At the r2SCAN+rVV10 level, initially clean Ag(111) after adsorption of 1.2 O atoms per nm² (0.86 nm² cell) (remark: from a provisional projection) shows a mean oxygen–silver ICOHP for added oxygen bound to 3 silver atoms in a face-centered cubic hollow site of -1.94 eV and a mean O–Ag bond index ICOBI at the fcc adsorption site (added O coordinated by 3 Ag) of 0.30.